crystal	symmetry	case	method	surface energy γ [J/m2]	expt.
ScOs2Sb	Fm-3m	(111) surface	r2SCAN+rVV10	2.38	-
L10 VIr(110) surface	#123	-	r²SCAN	3.12	-
Au$_3$Cd(112) surface	#139	-	r²SCAN	0.91	-
V$_3$Al(111) surface	#221	-	r²SCAN	2.10	-
Mo(110) surface	-	-	r²SCAN	3.04	Mo (Im-3m): mean surface energy = 1.96 J/m² (at melting point)
TiMoB$_2$(013) surface	#38	-	r²SCAN	3.61	-
ZrPdP(100) surface	#62	-	r²SCAN	1.77	-
trigonal Li₃Nd₂ErSe₂S₄	P3̄m1	(0001) surface plane	r²SCAN	0.32	-
NiCu$_2$ZnSb$_2$(01$\bar{1}$5) surface	#160	spin-restricted	r²SCAN	0.85	-
Ti2Cu4Sn3	P3m1	(0001) surface	r²SCAN	0.74	-
Nb5Pd4P4	I4/m	(100) surface	r²SCAN	1.73	-
zinc-blende InSb	F-43m	(110) surface	r²SCAN	0.45	-